First-principles data

Calculations on rhodium with LDA yield an electronic density of states near the Fermi level (within about 0.2 eV) of 1.223 states/eV per atom and an average electron speed at the Fermi level of 6.406 10⁵ m/s.